DFT results

* MgAl2O4 (100) [Fd-3m]/ZrO2 (001) [P42/nmc] interface: r²SCAN+rVV10 interface separation energy 2.15 J m⁻², interfacial dipole energy -0.84 eV
* Cu3VSe4 (110) [P-43m]/Ga2AsP (112) [P-4m2] [zincblende (110)] interface: r²SCAN+rVV10 interface separation energy 0.76 J m⁻², interfacial dipole energy 1.28 eV
* P-4m2 InGaAs2(001) [zincblende (100)] on C2/m BiS2(10-1): r²SCAN+rVV10 interface separation energy 0.69 J m⁻², interfacial dipole energy -0.39 eV
* I41md NbP(001) on Pm-3m SrTiO3(110): r²SCAN+rVV10 (remark: this method failed a lab check: work of separation) interface separation energy 1.06 J m⁻²
* Pm-3m SrTl(111) on R-3m Bi3Se4(0001): r²SCAN+rVV10 interface separation energy 1.84 J m⁻², shortest interfacial contact distance 2.77 Å, Φ(SrTl) − Φ(Bi3Se4) -2.19 eV
* C (110) [Fd-3m]/NbFeSb (110) [F-43m] interface: r²SCAN+rVV10 interface separation energy 4.44 J m⁻², interfacial dipole energy 1.75 eV
* NbAs (001) [I41md]/Ni2B (110) [I4/mcm] interface: r²SCAN+rVV10 (remark: the work of separation and contact potential missed their lab checks) interface separation energy 3.02 J m⁻², Φ(NbAs) − Φ(Ni2B) -0.26 eV
* Ti5Si3 (10-10) [P63/mcm]/NbAs (001) [I41md] interface: r²SCAN+rVV10 (remark: the work of separation and contact potential missed their lab checks) interface separation energy 3.41 J m⁻², Φ(Ti5Si3) − Φ(NbAs) -0.42 eV